* bimolecular gas-phase addition step N2H4 + WOF4 → W(NH2NH)(OH)F4: PBE0-D3(BJ)//ωB97X-D3(BJ) (remark: not checked against measurements) reaction enthalpy at 298 K -36.3 kJ/mol
* bimolecular gas-phase addition step N2H4 + RuOF4 → Ru(NH2NH)(OH)F4: r²SCAN-D4//ωB97X-D3(BJ) (remark: not checked against measurements; spin-contaminated) reaction enthalpy at 298 K -217.8 kJ/mol